## Ge₆SnSi in Pm
PBEsol results
Ge₃Si–Ge₃Sn mixing energy (Pmn21 endmembers as reference): 20.04 meV per atom